Calculated properties

crystal & space group & system & theory & remark & electron affinity [eV] \\
\hline
InGaSSe & Cm & sheet, 2 layers & HSE06@PBE & doubtful & 3.53 \\